When Tl2USe2S2 (Immm) is calculated with r2SCAN + SOC, the energy separation of the spin-split valence bands is 0.00 meV, the linear-in-k valence-band spin-splitting parameter is 0.00 eV Å, the conduction-electron spin splitting is 0.00 meV and the coefficient α of the linear-in-k spin splitting in the conduction band is 0.00 eV Å. We ran r2SCAN+U on Ba9Ca3La4Fe8O30 (P1) and found that its shear modulus is 49.7 GPa, its elastic modulus is 128 GPa, its Poisson ratio (ν) is 0.29, its theoretical density is 5.71 g/cm³, its bulk modulus under hydrostatic loading is 98.5 GPa and its universal anisotropy index A^U is 0.11. We ran r2SCAN on ZrCoGe$_{3}$ (Cmmm, orthorhombic) and found that its electric field gradient V$_{zz}$ at Zr is 1.48 ×10²¹ V/m², its Zr quadrupolar asymmetry parameter η$_{Q}$ is 0.72, its Zr quadrupolar coupling magnitude is 6.29 MHz, its position of the highest-frequency peak in the zirconium NQR spectrum is 1.74 MHz, its electric field gradient V$_{zz}$ at Co is -2.43 ×10²¹ V/m² and its Co quadrupolar asymmetry parameter η$_{Q}$ is 0.49. When CmS2 (P21/c) is calculated with r2SCAN, the volume is 21.3 Å^3/atom. When MoMnFe$_{4}$ (F-43m, cubic) is calculated with r2SCAN, the unscreened Drude plasma frequency ħω_p is 3.56 eV, the lowest plasmon energy ħω_pl is 9.73 eV, the solar absorptance at zero transmittance is 39 %, the T$_{vis}$ of a 10 nm film is 14 % and the mean imaginary part of the interband dielectric function from 800 to 2500 nm is 41. When MgHf$_{3}$Ni$_{8}$ (R3m, rhombohedral) is calculated with r2SCAN, the L* is 83, the CIELAB red-green coordinate a* is 1, the CIE b* is 5 and the CIELAB chroma is 5. When Sr$_{4}$GaSn$_{3}$ (Pmm2, orthorhombic) is calculated with r2SCAN, the single-crystal elastic constant C44 is 19.1 GPa, the single-crystal elastic constant C55 is 24.7 GPa and the single-crystal elastic constant C66 is 33.9 GPa. When CaIrZnAl (Amm2, orthorhombic) is calculated with r2SCAN, the ρλ figure of merit along the worst transport axis is 53.6 ×10⁻¹⁶ Ω m².